Simulation summary

Q: What does HSE06-D3(BJ)//r²SCAN+rVV10 give for the etch step (*Si)(*SiF)2SiF + Cl(g) → (*Si)(*SiF)SiClF + *SiF• (Cl• breaking the Si-Si chain bond) on fluorine-terminated silicon (110) with one Si-F bond per top-layer atom (1.25 nm² surface cell) (remark: this method missed its lab check on barriers; a barrierless path may exist; a lower path may exist; any barrier to the etchant's arrival is left out; other bonds change too; semilocal DFT tends to lower or remove radicals' barriers; the saddle covers only a later part of the step; the saddle may be that of another motion)?
A: The activation barrier with respect to the path's initial configuration is 1.41 eV.

Task: estimate the HSE06-D3(BJ)//r²SCAN+rVV10 result for the reaction O-H* + O-Fe(C5H5)* → (O)2Fe* + CpH (later ligand exchange; following O-H* + FeCp2 → O-Fe(C5H5)* + CpH; the grafted Fe is bonded to one O and one OH of the surface) on amorphous SiO2 with 4.1 OH per nm² (1.45 nm² cell) (remark: r2SCAN+rVV10 missed its lab check on barriers; a spin crossing wasn't calculated; a structure isn't fully relaxed; its electronic state is in doubt; may be largely strain; one patch of a glass that a learned potential made; the path was followed in a higher electronic state).
Answer: reaction barrier 2.13 eV and overall barrier height, largest energy difference between any state and a later, higher one, counting desorption 2.13 eV

Q: What does PBE0-D3(BJ) on r²SCAN+rVV10 geometries give for the reaction Si-N + HCl → Si-Cl + H-N of one molecule with one Si-N bond in glassy Hf2Si2O5N2 (N bound to 3 Si is displaced from Si with 2 O and 2 N ligands, at a single representative 1.72 Å bond forming Si–N–Si angles of 109° and 128°) (remark: barely checked against measurements; a learned potential made the glass; other bonds change too; probably about 0.2 eV too low, to judge by coupled cluster on molecules; the search is unsure in glasses with a metal; includes the molecule's move from another atom, where it may react more easily; the attacked bond doesn't fully break)?
A: The reaction barrier measured from the molecule's most stable state beside the bond is 0.22 eV.

Task: estimate the ωB97M-V//r²SCAN+rVV10 result for the ligand transfer F* + SiCl2(CH3)2 → Cl* + SiFCl(CH3)2, which hands Cl to a top Sc atom (originally bonded to 6 F) on ScF3(100) (6-fold coordinated site) (1.62 nm² surface cell) (remark: r2SCAN+rVV10 missed its lab check on barriers; a lower path may exist; other bonds change too; the barrier may be largely the molecule's release from another site; the saddle covers only part of the step).
Answer: energy barrier from the adsorbed state 0.35 eV, transition-state energy relative to the separated reactants -0.64 eV and backward barrier from the adsorbed product state 0.79 eV

Q: What does r²SCAN+rVV10 give for the reaction SbH* → Sb* + H* (decomposition of an adsorbed fragment; the group's H moves to a surface Ge atom that is three or more bonds from its site) bridging neighbouring atoms of two dimers in one row (Ge and Ge) on otherwise unpassivated Ge(001)-(2×1) (2.56 nm² surface cell) (remark: this method missed its lab check on barriers)?
A: The reaction barrier is 1.25 eV and the reverse barrier is 1.65 eV.

Q: What does RPBE//r²SCAN+rVV10 give for the reaction N-H* + HfBr4 → N-HfBr3* + HBr (first ligand exchange) on β-Si3N4(0001) surface with 6.0 NH2/nm² and 6.0 NH/nm² (1.50 nm² surface cell) (remark: r2SCAN+rVV10 missed its lab check on barriers; a lower path may exist)?
A: The forward activation energy, maximum minimum-to-transition-state rise is 0.97 eV.

Q: What does RPBE//r²SCAN+rVV10 give for the reaction Cr(CO)6 → Cr(CO)5* + CO (neutral ligand's displacement) on hydroxylated monoclinic HfO2(-111) with 2.3×10¹⁴ cm⁻² terminal and 2.3×10¹⁴ cm⁻² bridging OH groups (1.31 nm² surface cell) (remark: not checked against measurements; a more strongly bound state lies off this path; the barrier may be largely the molecule's release from another site)?
A: The energy barrier measured from the adsorbed state is 1.56 eV and the overall barrier height, largest energy difference between any state and a later, higher one, counting desorption is 2.06 eV.

Task: estimate the rev-vdW-DF2//r²SCAN+rVV10 result for the ligand transfer Cl* + Sn(acac)2 → acac* + SnCl(acac), which hands acac to a top Zn atom (originally bonded to 4 Cl) on (100) crystal face of the δ form of ZnCl2 (1.82 nm² surface cell) (remark: r2SCAN+rVV10 missed its lab check on barriers; a lower path may exist; no saddle was found).
Answer: energy barrier from the adsorbed state 1.05 eV